First-principles data

## ordered AgAlTe$_{1.5}$Se$_{0.5}$ (C2, No. 5)
r²SCAN+rVV10 results
Pugh's ductility index (B/G): 3.09
P-wave velocity V$_{P}$: 3.75 km s⁻¹
speed of sound (transverse waves): 1.78 km s⁻¹
Debye-averaged speed of sound: 2.01 km s⁻¹
Debye temperature θ$_{D}$: 195 K
minimum lattice thermal conductivity κ$_{min}$: 0.43 W/mK

## Zn$_{8}$Cu$_{3}$La$_{3}$ (Immm, No. 71)
DFT-r2SCAN results
remark: metallic, and in good metals electrons carry most of the heat
Pugh's ductility index (B/G): 2.99
P-wave velocity V$_{P}$: 3.87 km s⁻¹
speed of sound (transverse waves): 1.86 km s⁻¹
Debye-averaged speed of sound: 2.09 km s⁻¹
Debye temperature θ$_{D}$: 235 K
minimum lattice thermal conductivity κ$_{min}$: 0.60 W/mK

## IrZnTeO$_{6}$ (P-31c, No. 163)
DFT-r2SCAN results
Pugh's ductility index (B/G): 2.37
P-wave velocity V$_{P}$: 5.39 km s⁻¹
speed of sound (transverse waves): 2.80 km s⁻¹
Debye-averaged speed of sound: 3.13 km s⁻¹
Debye temperature θ$_{D}$: 416 K
minimum lattice thermal conductivity κ$_{min}$: 1.2 W/mK

## CrRh6Al (P4/mmm)
DFT-r2SCAN results
remark: metallic, and in good metals electrons carry most of the heat
Pugh's ductility index (B/G): 1.93
P-wave velocity V$_{P}$: 6.14 km s⁻¹
speed of sound (transverse waves): 3.40 km s⁻¹
Debye-averaged speed of sound: 3.79 km s⁻¹
Debye temperature θ$_{D}$: 473 K
minimum lattice thermal conductivity κ$_{min}$: 1.3 W/mK

## PdDyAs (Pnma, No. 62)
DFT-r2SCAN results
remark: metallic, and in good metals electrons carry most of the heat
Pugh's ductility index (B/G): 2.10
P-wave velocity V$_{P}$: 4.39 km s⁻¹
speed of sound (transverse waves): 2.37 km s⁻¹
Debye-averaged speed of sound: 2.64 km s⁻¹
Debye temperature θ$_{D}$: 294 K
minimum lattice thermal conductivity κ$_{min}$: 0.71 W/mK

## ordered YHf$_{0.5}$Zr$_{0.5}$As$_{2}$ (P2/m, No. 10)
DFT-r2SCAN results
remark: metallic, and in good metals electrons carry most of the heat
Pugh's ductility index (B/G): 1.59
P-wave velocity V$_{P}$: 5.22 km s⁻¹
speed of sound (transverse waves): 3.06 km s⁻¹
Debye-averaged speed of sound: 3.39 km s⁻¹
Debye temperature θ$_{D}$: 360 K
minimum lattice thermal conductivity κ$_{min}$: 0.80 W/mK

## AuAg$_{2}$Ba$_{4}$ (C2/m, No. 12)
DFT-r2SCAN results
remark: metallic, and in good metals electrons carry most of the heat
Pugh's ductility index (B/G): 1.94
P-wave velocity V$_{P}$: 2.35 km s⁻¹
speed of sound (transverse waves): 1.30 km s⁻¹
Debye-averaged speed of sound: 1.45 km s⁻¹
Debye temperature θ$_{D}$: 124 K
minimum lattice thermal conductivity κ$_{min}$: 0.23 W/mK

## Ba$_{3}$Te$_{2}$Se (Immm, No. 71)
r²SCAN+rVV10 results
Pugh's ductility index (B/G): 1.73
P-wave velocity V$_{P}$: 3.48 km s⁻¹
speed of sound (transverse waves): 1.99 km s⁻¹
Debye-averaged speed of sound: 2.21 km s⁻¹
Debye temperature θ$_{D}$: 191 K
minimum lattice thermal conductivity κ$_{min}$: 0.35 W/mK

## Co$_{4}$CeB$_{4}$ (P4$_{2}$/nmc, No. 137)
DFT-r2SCAN results
remark: metallic, and in good metals electrons carry most of the heat
Pugh's ductility index (B/G): 2.18
P-wave velocity V$_{P}$: 6.90 km s⁻¹
speed of sound (transverse waves): 3.68 km s⁻¹
Debye-averaged speed of sound: 4.11 km s⁻¹
Debye temperature θ$_{D}$: 570 K
minimum lattice thermal conductivity κ$_{min}$: 1.7 W/mK

## C$_{5}$H$_{6}$Br$_{2}$N$_{2}$ (Cmce, No. 64)
r²SCAN+rVV10 results
Pugh's ductility index (B/G): 3.23
P-wave velocity V$_{P}$: 3.07 km s⁻¹
speed of sound (transverse waves): 1.44 km s⁻¹
Debye-averaged speed of sound: 1.62 km s⁻¹
Debye temperature θ$_{D}$: 208 K
minimum lattice thermal conductivity κ$_{min}$: 0.62 W/mK

## MgBr$_{2}$·9H$_{2}$O (C2/c, No. 15)
r²SCAN+rVV10 results
Pugh's ductility index (B/G): 2.44
P-wave velocity V$_{P}$: 3.77 km s⁻¹
speed of sound (transverse waves): 1.94 km s⁻¹
Debye-averaged speed of sound: 2.17 km s⁻¹
Debye temperature θ$_{D}$: 303 K
minimum lattice thermal conductivity κ$_{min}$: 0.94 W/mK

## IrAuTe$_{4}$ (P2/m, No. 10)
r²SCAN+rVV10 results
Pugh's ductility index (B/G): 1.34
P-wave velocity V$_{P}$: 3.07 km s⁻¹
speed of sound (transverse waves): 1.88 km s⁻¹
Debye-averaged speed of sound: 2.07 km s⁻¹
Debye temperature θ$_{D}$: 207 K
minimum lattice thermal conductivity κ$_{min}$: 0.43 W/mK